Ti3Fe2Ga3 in No. 189; r²SCAN+rVV10; volume 14.1 Å³ per atom